Computed values

vacuum-separated Hf0.5Zr0.5O2 (-101) slab containing 16 cation layers and constructed from the monoclinic structure (space group P21/c), clean surfaces, Hf and Zr occupying alternate lattice planes | r2SCAN+rVV10 (remark: not checked against measurements) | layer-resolved ECoN averaged over both slab faces, cation layer 7 from the surface: 6.8 | layer-resolved ECoN averaged over both slab faces, cation layer 8 from the surface: 6.8
a free-standing (011) film of 8 cation layers cut from polar orthorhombic (Pca21) HfO2, polar axis c, bare, faces named by its polarization as cut | r2SCAN+rVV10 (remark: not checked against measurements; the film left that phase as it relaxed, and what it became depends on the search) | effective coordination number (ECoN) of cation layer 7 from the positive polar face: 6.5 | effective coordination number (ECoN) of cation layer 8 from the positive polar face: 5.6
slab model of the orthorhombic Pca21 ZrO2 (101) surface (free-standing, 8 cation layers), c as the polar axis, uptake of 2 H2O per surface in a 37 Å² cell | r2SCAN+rVV10 (remark: not checked against measurements; it may have no barrier to the lower form; only metastable) | effective coordination number (ECoN) of cation layer 7 from the positive polar face: 6.4 | effective coordination number (ECoN) of cation layer 8 from the positive polar face: 5.9